With r²SCANh, we obtain for tetragonal Ga4GeSb2Se (I-42m, #121) a magnetic moment of 0.00 μB/atom.